DFT results

[r2SCAN] Si-terminated fluorite CoSi2(111) with one adsorbed Ti atom per cell, cut with its top layer 0.77 Å above the next (Co) layer, 147 Å² surface cell: average Co–Ti bond length between deposited atoms and the substrate = 2.57 Å, average Si–Ti bond length between deposited atoms and the substrate = 2.49 Å